Computed values

Within RPBE, θ-CuAl₂ with Ta substituted on Cu sites at the (112)[11̄0] symmetric tilt grain boundary (one solute atom per 0.83 nm²) (remark: not checked against measurements) is found to have an E_seg,min (from a substitutional site in bulk CuAl₂, negative if bound) of -1.22 eV.
Within DFT (r2SCAN), Al-terminated θ-CuAl₂(001)/O-terminated α-quartz SiO₂(0001) coincidence interface with Ti on the Cu site (substituting for Cu 1.9 Å from the interface plane, one solute atom per 1.08 nm², matched at 3:5 surface cells, rotated by 15°, SiO2 strained by 3.5% and -0.4%) (remark: not checked against measurements; an idealized interface, with no sites tried inside the SiO2; the partner has distorted) is found to have a segregation energy E_seg (zero: solute substituting in bulk CuAl₂, negative: bound) of -0.64 eV.
Within DFT (PBEsol), Si substituting for Cu at the coincidence interface of Al-terminated θ-CuAl2(001) with Ta-terminated WC-type TaN(0001) (one solute atom per 1.08 nm², matched at 3:15 surface cells, rotated by 15°, TaN strained by 0.1% and -3.7%) (remark: not checked against measurements; an idealized interface, with no sites tried inside the TaN) is found to have an E_seg,min (from a substitutional site in bulk CuAl₂, negative if bound) of -0.39 eV.